1. LaAuTe2 [Pbcm]: r2SCAN+rVV10 La rms displacement from equilibrium along a, ⟨u_a²⟩^(1/2), at 298 K 0.109 Å, u_rms(La) along b at 298 K 0.099 Å, La c-axis RMS displacement at 298 K 0.112 Å, Au rms displacement from equilibrium along a, ⟨u_a²⟩^(1/2), at 298 K 0.147 Å, u_rms(Au) along b at 298 K 0.152 Å, Au c-axis RMS displacement at 298 K 0.121 Å
2. Sm2OSeF2 [No. 176]: r²SCAN Sm c-axis RMS displacement at 298 K 0.065 Å, root mean square atomic displacement (Sm, ⊥ c, 298 K) 0.071 Å, O c-axis RMS displacement at 298 K 0.075 Å, root mean square atomic displacement (O, ⊥ c, 298 K) 0.076 Å, Se c-axis RMS displacement at 298 K 0.078 Å, root mean square atomic displacement (Se, ⊥ c, 298 K) 0.081 Å
3. Ba3Cr2WO9 [No. 194]: r2SCAN+U Ba c-axis RMS displacement at 298 K 0.079 Å, root mean square atomic displacement (Ba, ⊥ c, 298 K) 0.073 Å, Cr c-axis RMS displacement at 298 K 0.055 Å, root mean square atomic displacement (Cr, ⊥ c, 298 K) 0.058 Å, W c-axis RMS displacement at 298 K 0.049 Å, root mean square atomic displacement (W, ⊥ c, 298 K) 0.051 Å
4. SrLaCuGaO5 [Cm]: r²SCAN O rms displacement from equilibrium along a, ⟨u_a²⟩^(1/2), at 298 K 0.098 Å, u_rms(O) along b at 298 K 0.096 Å, O c-axis RMS displacement at 298 K 0.100 Å
5. Rb2SiS3 [C2/m]: r2SCAN+rVV10 Rb rms displacement from equilibrium along a, ⟨u_a²⟩^(1/2), at 298 K 0.169 Å, u_rms(Rb) along b at 298 K 0.168 Å, Rb c-axis RMS displacement at 298 K 0.160 Å, Si rms displacement from equilibrium along a, ⟨u_a²⟩^(1/2), at 298 K 0.131 Å, u_rms(Si) along b at 298 K 0.123 Å, Si c-axis RMS displacement at 298 K 0.122 Å
6. CsLuCdTe3 [Cmcm]: r2SCAN+rVV10 Cs rms displacement from equilibrium along a, ⟨u_a²⟩^(1/2), at 298 K 0.150 Å, u_rms(Cs) along b at 298 K 0.144 Å, Cs c-axis RMS displacement at 298 K 0.180 Å, Lu rms displacement from equilibrium along a, ⟨u_a²⟩^(1/2), at 298 K 0.104 Å, u_rms(Lu) along b at 298 K 0.132 Å, Lu c-axis RMS displacement at 298 K 0.107 Å
7. α-magnesium bismuthide: r2SCAN+rVV10 Mg c-axis RMS displacement at 298 K 0.143 Å, root mean square atomic displacement (Mg, ⊥ c, 298 K) 0.147 Å, Bi c-axis RMS displacement at 298 K 0.113 Å, root mean square atomic displacement (Bi, ⊥ c, 298 K) 0.126 Å
8. beta-K2SO4-type dicesium zinc tetrachloride: r2SCAN+rVV10 Cs rms displacement from equilibrium along a, ⟨u_a²⟩^(1/2), at 298 K 0.164 Å, u_rms(Cs) along b at 298 K 0.179 Å, Cs c-axis RMS displacement at 298 K 0.201 Å, Zn rms displacement from equilibrium along a, ⟨u_a²⟩^(1/2), at 298 K 0.147 Å, u_rms(Zn) along b at 298 K 0.150 Å, Zn c-axis RMS displacement at 298 K 0.148 Å